Computed values

1. WPt2Ni (space group I-4m2), on the lattice of TaPt2Ni: HSE06 magnetic moment 0.2 μB/atom
2. ordered InP0.4As0.4Sb0.2 (space group R3m, rhombohedral): HISS average volume per atom 28 Å^3/atom
3. ordered YRu2GeAs0.5P0.5 (space group Amm2, orthorhombic): PBEsol (remark: doubtful: it relaxed to a cell whose proportions differ from the given one's by over 8%) mean density of states in a window of roughly ±0.4 eV centred on EF 0.407 states/eV per atom, VRH shear modulus G 83.96 GPa, VRH Young's modulus 214.5 GPa, maximum phonon frequency at Γ (simulation cell) 386.2 cm^-1, ΔE_mix vs. I4mm YRu2GeP and I4mm YRu2GeAs 1.813 meV/atom, Poisson's ratio (Voigt–Reuss–Hill average) 0.277
4. strontium gold germanide SrAuGe3 (space group I4mm, tetragonal): HSE06 average volume per atom 22 Å^3/atom
5. potassium lithium thallium antimonide KLiTlSb (space group R3m, rhombohedral): HSE12 theoretical minimum vertical band gap 1.451 eV
6. CGe2Si5 (space group I-42m, tetragonal): GFN1-xTB (tight binding) frequency of the lowest Γ-point optical mode (negative values denote imaginary frequencies) 134.9 cm^-1
7. CHf4N3 (space group Pmmm, orthorhombic): LDA theoretical energy band gap 0.0 eV
8. V-Pt compound V8Pt (space group I4/mmm, tetragonal): PBEsol elastic stiffness c33 297.2 GPa, elastic stiffness c44 59.77 GPa, Poisson's ratio (Voigt–Reuss–Hill average) 0.352, isotropic aggregate VP 6.042 km s⁻¹, shear sound speed (polycrystalline) 2.885 km s⁻¹, Debye temperature derived from elastic moduli 409.8 K